Calculated properties

Within DFT-PBEsol, Zn3Mg3SeO5 (space group R32) (remark: doubtful: the cell and its end members may not have kept one structure) is found to have a MgZnO2–MgZnSe2 mixing energy (P-6m2 endmembers as reference) of 153.9 meV/atom.